## orthorhombic ordered MgS0.2Se0.8 in Immm
r2SCAN meta-GGA results
formation energy: -1.50 eV per atom

## triclinic AgCdVSO3 in P1
r2SCAN meta-GGA results
formation energy: -1.46 eV per atom

## Y2PdZnO6 in R-3
BEEF-vdW results
formation energy: -2.19 eV per atom

## CdZn4S2Te3 in Cm
PET-OMAD-S+D3(BJ) (machine-learned potential) results
formation energy: -0.49 eV per atom

## trigonal In4NP2Sb in P3m1
r2SCAN meta-GGA results
formation energy: -0.06 eV per atom

## tetragonal Li2RbPS4 in I-42m
BLYP results
remark: doubtful: it includes the strain energy of another functional's geometry
formation energy: -1.00 eV per atom

## tetragonal Ti2NiAu in P4mm
MACE-MPA-0 (machine-learned potential) results
formation energy: -0.39 eV per atom

## trigonal Ti4CAs2N in P-3m1
r2SCAN meta-GGA results
formation energy: -1.25 eV per atom

## orthorhombic ordered Ta0.5Nb1.5Ru in Amm2
HSE06 hybrid DFT results
formation energy: -0.35 eV per atom

## Ni5Tl in Cmmm
HSE06 hybrid DFT results
remark: doubtful: the cell isn't fully relaxed
formation energy: 0.07 eV per atom

## monoclinic LiPS in P2_1/m
rSCAN results
remark: doubtful: it includes the strain energy of another functional's geometry
formation energy: -0.74 eV per atom

## monoclinic Sb3Al2AsN2P2 in Cm
HSE06 hybrid DFT results
remark: doubtful: it includes the strain energy of another functional's geometry
formation energy: -0.01 eV per atom

## tetragonal MgPd5Se in P4/mmm
MS-B86bl results
formation energy: -0.43 eV per atom

## monoclinic KAlTe2 in C2/c
vdW-DF3-opt1 results
remark: doubtful: it includes the strain energy of another functional's geometry
formation energy: -0.78 eV per atom

## CaAg2Cu4 in I4/mmm
r2SCAN meta-GGA results
formation energy: 0.01 eV per atom

## rhombohedral Ti2PtAl3 in R-3m
HSE06 hybrid DFT results
formation energy: -0.73 eV per atom

## monoclinic Cs3RbPb4I12 in Pm
DFT (PBEsol) results
formation energy: -1.20 eV per atom

## tetragonal TiTaNiAu in P4mm
r2SCAN meta-GGA results
formation energy: -0.34 eV per atom

## orthorhombic In2Al2PSb2As in Pmm2
r2SCAN meta-GGA results
formation energy: -0.34 eV per atom

## pyrite-type magnesium ditelluride in Pa-3
r2SCAN meta-GGA results
formation energy: -0.71 eV per atom

## MgZrRuAg in P4mm
DFT (PBEsol) results
formation energy: -0.25 eV per atom

## trigonal SnTi3CGe3 in P3m1
HSE06 hybrid DFT results
formation energy: 0.39 eV per atom

## monoclinic Ca3LaPd2Zn4 in C2
r2SCAN meta-GGA results
formation energy: -0.49 eV per atom

## tetragonal SrAuZn2Ga in I4mm
DFT (PBEsol) results
formation energy: -0.44 eV per atom

## hexagonal CsIrS2 in P6_3/mmc
DFT-LDA results
remark: doubtful: it includes the strain energy of another functional's geometry
formation energy: -0.84 eV per atom

## cubic IrCoCuAl in F-43m
PET-OMat-S (machine-learned potential) results
formation energy: -0.27 eV per atom

## monoclinic PbSn5Se6 in C2/m
HSE06 hybrid DFT results
formation energy: -0.43 eV per atom

## tetragonal VGe2W3 in P4/mmm
HSE06 hybrid DFT results
formation energy: 0.23 eV per atom

## monoclinic MgAg2SiSe2S2 in Pc
PET-OMAD-S (machine-learned potential) results
formation energy: -0.57 eV per atom

## tetragonal HfV5Sn2 in P-4m2
PET-OMat-S (machine-learned potential) results
formation energy: -0.03 eV per atom

## Ta5NbN6 in I4/mmm
DFT (PBEsol) results
formation energy: -0.81 eV per atom

## SrCd2Si2 in I4/mmm
MACE-MPA-0 (machine-learned potential) results
formation energy: -0.22 eV per atom